First-principles data

tetragonal NiPt3 (P4/mmm), single Ni ↔ Pt site swap, charge: 0 | r2SCAN | formation energy of a pair of neighbouring anti-site defects 0.38 eV
tetragonal Ba8HfO24Ti7 (I4mm), single Hf ↔ Ti site swap, charge: 0 | r2SCAN | formation energy of a pair of neighbouring anti-site defects 0.02 eV
hexagonal P3PrZn3 (P6_3/mmc), single Pr ↔ Zn site swap, charge: 0 | r2SCAN | formation energy of a pair of neighbouring anti-site defects 2.03 eV
CuHg2AlSe4 (I-4), Cu and Hg on each other's sites, charge: 0 | r2SCAN+rVV10 | formation energy of a pair of neighbouring anti-site defects 0.24 eV
tetragonal Gd2Mo2O7 (I4_1/a), single Gd ↔ Mo site swap, charge: 0 | r2SCAN+U | formation energy of a pair of neighbouring anti-site defects 2.48 eV
Y2C3 (I-43d), C and Y on each other's sites, charge: 0 | r2SCAN (remark: ends as another defect, in which an exchanged atom lies far from the site that it was given) | formation energy of a pair of neighbouring anti-site defects 8.91 eV
SrB4O7 (Pmn21), B and Sr on each other's sites, charge: 0 | r2SCAN (remark: ends as another defect, in which an exchanged atom lies far from the site that it was given) | formation energy of a pair of neighbouring anti-site defects 7.59 eV
In4Sn3O12 (P1), In and Sn on each other's sites, charge: 0 | r2SCAN | formation energy of a pair of neighbouring anti-site defects 0.00 eV
cubic AlRhY4 (F-43m), single Al ↔ Rh site swap, charge: 0 | r2SCAN | formation energy of a pair of neighbouring anti-site defects 1.39 eV
Mg2Rh5GaB2 (P4/mbm), Ga and Mg on each other's sites, charge: 0 | r2SCAN | formation energy of a pair of neighbouring anti-site defects 1.47 eV
fluorite-type CoSi2 (Fm-3m), Co and Si on each other's sites, charge: 0 | r2SCAN | formation energy of a pair of neighbouring anti-site defects 2.63 eV
CoSn (P6/mmm), Co and Sn on each other's sites, charge: 0 | r2SCAN | formation energy of a pair of neighbouring anti-site defects 3.48 eV
beta-Cu4Ti, single Cu ↔ Ti site swap, charge: 0 | r2SCAN | formation energy of a pair of neighbouring anti-site defects 0.93 eV
AlSb (F-43m), Al and Sb on each other's sites, charge: 0 | r2SCAN+rVV10 | formation energy of a pair of neighbouring anti-site defects 2.64 eV
orthorhombic BaCuErS3 (Cmcm), single Ba ↔ Er site swap, charge: 0 | r2SCAN | formation energy of a pair of neighbouring anti-site defects 2.98 eV
tetragonal SSeZn2 (P-4m2), single S ↔ Se site swap, charge: 0 | r2SCAN | formation energy of a pair of neighbouring anti-site defects -0.03 eV
hexagonal O19Ta7Y (P-6c2), single Ta ↔ Y site swap, charge: 0 | r2SCAN | formation energy of a pair of neighbouring anti-site defects 2.25 eV
triclinic Ag2CuN4O12 (P-1), single Ag ↔ Cu site swap, charge: 0 | r2SCAN | formation energy of a pair of neighbouring anti-site defects 0.89 eV
AgVP2S6 (P2/c), Ag and V on each other's sites, charge: 0 | r2SCAN+rVV10 | formation energy of a pair of neighbouring anti-site defects 0.63 eV
orthorhombic Fe3O3Se2Sr2 (Pbam), single Fe ↔ Sr site swap, charge: 0 | r2SCAN | formation energy of a pair of neighbouring anti-site defects 2.85 eV
tetragonal Ga3Ru (P4_2/mnm), single Ga ↔ Ru site swap, charge: 0 | r2SCAN | formation energy of a pair of neighbouring anti-site defects 3.95 eV
triclinic Hf3O12Sr4Zr (P-1), single Hf ↔ Zr site swap, charge: 0 | r2SCAN | formation energy of a pair of neighbouring anti-site defects 0.00 eV
cubic NTa3Zn2 (P4_132), single Ta ↔ Zn site swap, charge: 0 | r2SCAN | formation energy of a pair of neighbouring anti-site defects 3.11 eV
orthorhombic S3SnZr (Pnma), single Sn ↔ Zr site swap, charge: 0 | r2SCAN+rVV10 | formation energy of a pair of neighbouring anti-site defects 2.17 eV